| Compound | System | Method | Remark | Energy of mixing from MoS2 and WS2 as such sheets [meV/atom] |
|---|---|---|---|---|
| ordered Mo0.25W0.75S2 | two-dimensional crystal | GFN1-xTB (tight binding) | doubtful: the cell and its end members may not have kept one structure | -2.486 |